Calculated properties

| crystal | system | method | mean length of its Ti-O bonds to the surface before the kick [Å] | Bader charge on the kicked Ti atom before the kick [e] | average QTAIM charge of the O atoms directly bonded to it before the impulse [e] |
|---|---|---|---|---|---|
| fluorinated anatase TiO2(001), with 4.7 terminal F per nm² | recoil ejection of Ti from the surface, kick along the outward normal to the Ti atom, which has 5 Ti-O bonds to the surface and lies 1.67 Å below the highest atom, 1.28 nm² cell at 0 K | r²SCAN | 1.89 | 2.24 | -1.11 |